binary-encounter-Bethe (BEB) theory on Hartree-Fock orbitals with an ωB97M-V threshold predicts that gaseous IrI2 (name: iridium diiodide) (remark: not checked against measurements) has a 10 eV total electron ionisation (EI) cross-section of 0.0623 Å².

binary-encounter-Bethe (BEB) theory on G0W0 levels//ωB97X-D3(BJ) gives gaseous OsBr4 (name: osmium tetrabromide) (remark: not checked against measurements; a ground state's spin is unsure) a 10 eV total electron ionisation (EI) cross-section of 0.442 Å², a 12 eV total electron ionisation (EI) cross-section of 1.62 Å², a 15 eV total electron ionisation (EI) cross-section of 5.48 Å², a 20 eV total electron ionisation (EI) cross-section of 11.4 Å², a 30 eV total electron ionisation (EI) cross-section of 18.3 Å² and a 50 eV total electron ionisation (EI) cross-section of 22.9 Å².

binary-encounter-Bethe (BEB) theory on G0W0 levels//ωB97X-D3(BJ) gives gaseous SnH(NH2) (name: amidohydridotin) (remark: not checked against measurements) a 10 eV total electron ionisation (EI) cross-section of 0.370 Å², a 12 eV total electron ionisation (EI) cross-section of 1.21 Å², a 15 eV total electron ionisation (EI) cross-section of 2.54 Å², a 20 eV total electron ionisation (EI) cross-section of 4.45 Å², a 30 eV total electron ionisation (EI) cross-section of 6.66 Å² and a 50 eV total electron ionisation (EI) cross-section of 7.96 Å².

binary-encounter-Bethe (BEB) theory on G0W0 levels//ωB97X-D3(BJ) predicts that gaseous BH(NMe2)2 (name: bis(dimethylamino)borane) (remark: not checked against measurements) has a 10 eV total electron ionisation (EI) cross-section of 0.341 Å², a 12 eV total electron ionisation (EI) cross-section of 0.940 Å², a 15 eV total electron ionisation (EI) cross-section of 2.62 Å², a 20 eV total electron ionisation (EI) cross-section of 6.86 Å², a 30 eV total electron ionisation (EI) cross-section of 13.2 Å² and a 50 eV total electron ionisation (EI) cross-section of 18.3 Å².

binary-encounter-Bethe (BEB) theory on G0W0 levels//ωB97X-D3(BJ) gives gaseous Te(OH)(OMe) (name: hydroxo(methoxo)tellurium) (remark: not checked against measurements) a 10 eV total electron ionisation (EI) cross-section of 0.475 Å², a 12 eV total electron ionisation (EI) cross-section of 1.13 Å², a 15 eV total electron ionisation (EI) cross-section of 2.45 Å², a 20 eV total electron ionisation (EI) cross-section of 4.94 Å², a 30 eV total electron ionisation (EI) cross-section of 8.47 Å² and a 50 eV total electron ionisation (EI) cross-section of 11.3 Å².

binary-encounter-Bethe (BEB) theory on G0W0 levels//ωB97X-D3(BJ) predicts that gaseous SiH2(iBu) (name: dihydrido(isobutyl)silicon) (remark: not checked against measurements) has a 10 eV total electron ionisation (EI) cross-section of 0.304 Å², a 12 eV total electron ionisation (EI) cross-section of 0.732 Å², a 15 eV total electron ionisation (EI) cross-section of 2.55 Å², a 20 eV total electron ionisation (EI) cross-section of 6.42 Å², a 30 eV total electron ionisation (EI) cross-section of 11.8 Å² and a 50 eV total electron ionisation (EI) cross-section of 15.7 Å².

binary-encounter-Bethe (BEB) theory on G0W0 levels//ωB97X-D3(BJ) gives gaseous PMe2(tBu) (name: (tert-butyl)dimethylphosphine) (remark: not checked against measurements) a 10 eV total electron ionisation (EI) cross-section of 0.414 Å², a 12 eV total electron ionisation (EI) cross-section of 1.15 Å², a 15 eV total electron ionisation (EI) cross-section of 3.40 Å², a 20 eV total electron ionisation (EI) cross-section of 8.67 Å², a 30 eV total electron ionisation (EI) cross-section of 16.1 Å² and a 50 eV total electron ionisation (EI) cross-section of 21.6 Å².

binary-encounter-Bethe (BEB) theory on G0W0 levels//ωB97X-D3(BJ) gives gaseous SiCl2(OSiH3) (name: dichloro(siloxo)silicon) (remark: not checked against measurements) a 10 eV total electron ionisation (EI) cross-section of 0.0777 Å², a 12 eV total electron ionisation (EI) cross-section of 0.274 Å², a 15 eV total electron ionisation (EI) cross-section of 1.91 Å², a 20 eV total electron ionisation (EI) cross-section of 5.58 Å², a 30 eV total electron ionisation (EI) cross-section of 10.6 Å² and a 50 eV total electron ionisation (EI) cross-section of 14.5 Å².

binary-encounter-Bethe (BEB) theory on G0W0 levels//ωB97X-D3(BJ) predicts that gaseous AsH2Br (name: bromoarsine) (remark: not checked against measurements) has a 10 eV total electron ionisation (EI) cross-section of 0.00104 Å², a 12 eV total electron ionisation (EI) cross-section of 0.609 Å², a 15 eV total electron ionisation (EI) cross-section of 2.22 Å², a 20 eV total electron ionisation (EI) cross-section of 4.66 Å², a 30 eV total electron ionisation (EI) cross-section of 7.59 Å² and a 50 eV total electron ionisation (EI) cross-section of 9.33 Å².

binary-encounter-Bethe (BEB) theory on G0W0 levels//ωB97X-D3(BJ) predicts that gaseous AgH (name: silver monohydride) (remark: not checked against measurements) has a 10 eV total electron ionisation (EI) cross-section of 0.168 Å², a 12 eV total electron ionisation (EI) cross-section of 0.535 Å², a 15 eV total electron ionisation (EI) cross-section of 1.44 Å², a 20 eV total electron ionisation (EI) cross-section of 2.91 Å², a 30 eV total electron ionisation (EI) cross-section of 4.69 Å² and a 50 eV total electron ionisation (EI) cross-section of 6.04 Å².

binary-encounter-Bethe (BEB) theory on G0W0 levels//ωB97X-D3(BJ) predicts that gaseous SbHF (name: fluorohydridoantimony) (remark: not checked against measurements) has a 10 eV total electron ionisation (EI) cross-section of 0.160 Å², a 12 eV total electron ionisation (EI) cross-section of 0.527 Å², a 15 eV total electron ionisation (EI) cross-section of 1.25 Å², a 20 eV total electron ionisation (EI) cross-section of 2.60 Å², a 30 eV total electron ionisation (EI) cross-section of 4.41 Å² and a 50 eV total electron ionisation (EI) cross-section of 5.71 Å².

binary-encounter-Bethe (BEB) theory on G0W0 levels//ωB97X-D3(BJ) predicts that gaseous As(SMe)3 (name: tris(methanethiolato)arsine) (remark: not checked against measurements) has a 10 eV total electron ionisation (EI) cross-section of 0.809 Å², a 12 eV total electron ionisation (EI) cross-section of 2.72 Å², a 15 eV total electron ionisation (EI) cross-section of 6.24 Å², a 20 eV total electron ionisation (EI) cross-section of 12.5 Å², a 30 eV total electron ionisation (EI) cross-section of 20.6 Å² and a 50 eV total electron ionisation (EI) cross-section of 26.0 Å².

binary-encounter-Bethe (BEB) theory on G0W0 levels//ωB97X-D3(BJ) gives gaseous SiPhF2 (name: difluoro(phenyl)silicon) (remark: not checked against measurements) a 10 eV total electron ionisation (EI) cross-section of 0.181 Å², a 12 eV total electron ionisation (EI) cross-section of 0.954 Å², a 15 eV total electron ionisation (EI) cross-section of 2.53 Å², a 20 eV total electron ionisation (EI) cross-section of 6.07 Å², a 30 eV total electron ionisation (EI) cross-section of 11.8 Å² and a 50 eV total electron ionisation (EI) cross-section of 16.8 Å².

binary-encounter-Bethe (BEB) theory on Hartree-Fock orbitals with an ωB97M-V threshold predicts that gaseous MgCp(CF3) (name: (cyclopentadienyl)(trifluoromethyl)magnesium) (remark: not checked against measurements) has a 10 eV total electron ionisation (EI) cross-section of 0.195 Å², a 12 eV total electron ionisation (EI) cross-section of 0.914 Å², a 15 eV total electron ionisation (EI) cross-section of 2.03 Å², a 20 eV total electron ionisation (EI) cross-section of 4.75 Å², a 30 eV total electron ionisation (EI) cross-section of 9.87 Å² and a 50 eV total electron ionisation (EI) cross-section of 14.7 Å².

binary-encounter-Bethe (BEB) theory on G0W0 levels//ωB97X-D3(BJ) predicts that gaseous Y(OMe)3 (name: trimethoxoyttrium) (remark: not checked against measurements) has a 10 eV total electron ionisation (EI) cross-section of 0.0577 Å², a 12 eV total electron ionisation (EI) cross-section of 1.21 Å², a 15 eV total electron ionisation (EI) cross-section of 3.03 Å², a 20 eV total electron ionisation (EI) cross-section of 7.30 Å², a 30 eV total electron ionisation (EI) cross-section of 13.2 Å² and a 50 eV total electron ionisation (EI) cross-section of 18.5 Å².

binary-encounter-Bethe (BEB) theory on Hartree-Fock orbitals with an ωB97M-V threshold predicts that gaseous Ru(OMe)3 (name: trimethoxoruthenium) (remark: not checked against measurements) has a 10 eV total electron ionisation (EI) cross-section of 0.118 Å².

binary-encounter-Bethe (BEB) theory on G0W0 levels//ωB97X-D3(BJ) gives gaseous TiOCl (name: chlorooxotitanium) (remark: not checked against measurements) a 10 eV total electron ionisation (EI) cross-section of 0.0593 Å², a 12 eV total electron ionisation (EI) cross-section of 0.338 Å², a 15 eV total electron ionisation (EI) cross-section of 1.80 Å², a 20 eV total electron ionisation (EI) cross-section of 3.91 Å², a 30 eV total electron ionisation (EI) cross-section of 6.54 Å² and a 50 eV total electron ionisation (EI) cross-section of 8.66 Å².

binary-encounter-Bethe (BEB) theory on G0W0 levels//ωB97X-D3(BJ) predicts that gaseous Ir(allyl)(CO)3 (name: (allyl)tricarbonyliridium) (remark: not checked against measurements) has a 10 eV total electron ionisation (EI) cross-section of 0.527 Å², a 12 eV total electron ionisation (EI) cross-section of 1.70 Å², a 15 eV total electron ionisation (EI) cross-section of 3.73 Å², a 20 eV total electron ionisation (EI) cross-section of 8.30 Å², a 30 eV total electron ionisation (EI) cross-section of 15.6 Å² and a 50 eV total electron ionisation (EI) cross-section of 21.8 Å².

binary-encounter-Bethe (BEB) theory on G0W0 levels//ωB97X-D3(BJ) predicts that gaseous SbH2Br (name: bromodihydridoantimony) (remark: not checked against measurements) has a 10 eV total electron ionisation (EI) cross-section of 0.0495 Å², a 12 eV total electron ionisation (EI) cross-section of 0.790 Å², a 15 eV total electron ionisation (EI) cross-section of 2.70 Å², a 20 eV total electron ionisation (EI) cross-section of 5.38 Å², a 30 eV total electron ionisation (EI) cross-section of 8.49 Å² and a 50 eV total electron ionisation (EI) cross-section of 10.2 Å².

binary-encounter-Bethe (BEB) theory on G0W0 levels//ωB97X-D3(BJ) predicts that gaseous SeH(OSiMe3) (name: hydrido(trimethylsiloxo)selenium) (remark: not checked against measurements) has a 10 eV total electron ionisation (EI) cross-section of 0.221 Å², a 12 eV total electron ionisation (EI) cross-section of 0.913 Å², a 15 eV total electron ionisation (EI) cross-section of 2.84 Å², a 20 eV total electron ionisation (EI) cross-section of 7.39 Å², a 30 eV total electron ionisation (EI) cross-section of 13.6 Å² and a 50 eV total electron ionisation (EI) cross-section of 18.3 Å².

binary-encounter-Bethe (BEB) theory on G0W0 levels//ωB97X-D3(BJ) gives gaseous Pd(OH)2 (name: dihydroxopalladium) (remark: not checked against measurements) a 10 eV total electron ionisation (EI) cross-section of 0.000119 Å², a 12 eV total electron ionisation (EI) cross-section of 0.354 Å², a 15 eV total electron ionisation (EI) cross-section of 1.59 Å², a 20 eV total electron ionisation (EI) cross-section of 3.76 Å², a 30 eV total electron ionisation (EI) cross-section of 6.71 Å² and a 50 eV total electron ionisation (EI) cross-section of 9.37 Å².

binary-encounter-Bethe (BEB) theory on G0W0 levels//ωB97X-D3(BJ) predicts that gaseous AlH(SMe) (name: hydrido(methanethiolato)aluminium) (remark: not checked against measurements) has a 10 eV total electron ionisation (EI) cross-section of 0.487 Å², a 12 eV total electron ionisation (EI) cross-section of 1.45 Å², a 15 eV total electron ionisation (EI) cross-section of 3.17 Å², a 20 eV total electron ionisation (EI) cross-section of 6.01 Å², a 30 eV total electron ionisation (EI) cross-section of 9.38 Å² and a 50 eV total electron ionisation (EI) cross-section of 11.3 Å².

binary-encounter-Bethe (BEB) theory on G0W0 levels//ωB97X-D3(BJ) predicts that gaseous P2H4 (name: diphosphane) (remark: not checked against measurements) has a 10 eV total electron ionisation (EI) cross-section of 0.0313 Å², a 12 eV total electron ionisation (EI) cross-section of 0.735 Å², a 15 eV total electron ionisation (EI) cross-section of 2.17 Å², a 20 eV total electron ionisation (EI) cross-section of 4.59 Å², a 30 eV total electron ionisation (EI) cross-section of 7.65 Å² and a 50 eV total electron ionisation (EI) cross-section of 9.41 Å².

binary-encounter-Bethe (BEB) theory on G0W0 levels//ωB97X-D3(BJ) predicts that gaseous MoCl(CO)5 (name: pentacarbonylchloromolybdenum) (remark: not checked against measurements) has a 10 eV total electron ionisation (EI) cross-section of 0.599 Å², a 12 eV total electron ionisation (EI) cross-section of 1.77 Å², a 15 eV total electron ionisation (EI) cross-section of 3.82 Å², a 20 eV total electron ionisation (EI) cross-section of 8.16 Å², a 30 eV total electron ionisation (EI) cross-section of 15.6 Å² and a 50 eV total electron ionisation (EI) cross-section of 22.0 Å².